DFT results

Compound	System	Theory	Remark	Local s spin magnetization inside the PAW sphere [electrons]	p component of the local spin magnetization in the PAW sphere [electrons]	d spin density integrated over the atom's PAW sphere [electrons]
amorphous-phase InGaZnO4	In atom (neighbours O at 2.11, 2.12, 2.17, 2.18, 2.24 and 2.51 Å; nearest metal Ga at 3.08 Å; 5.15 Å from the defect) at an O vacancy holding one H (charge 0; as H on metal; the missing O was bonded to 2 Ga and 1 Zn; nearest metals Zn at 1.8 Å, Ga at 1.9 Å, Ga at 1.9 Å, Zn at 3.2 Å and In at 3.3 Å)	LAK on r2SCAN geometries	a learned potential made the glass; it may ionize in a larger cell; this form is never the stable one in HSE06	0.007	0.004	0.000